Task: estimate the HSE06 result for a Gd substitutional on Cd in zincblende CdTe (#216) (with the pure elements as reservoirs) (remark: the guest's 4f shell is frozen; not checked against measurements).
Answer: defect formation energy E^f for a mid-gap Fermi level -1.75 eV, energetically most favorable charge state, Fermi level halfway between VBM and CBM 1 e and charge-state +1 formation energy (E<sub>F</sub> at the VB maximum) -2.54 eV

Q: What does r2SCAN give for a free-standing 0.73 nm thick (001) film of HfSi2 (Cmcm) (4 atomic layers) (remark: not checked against measurements)?
A: The formation energy per atom relative to the parent bulk crystal at 0 K is 0.439 eV atom⁻¹ and the excess energy per unit nominal surface area at 0 K is 1.58 J/m2.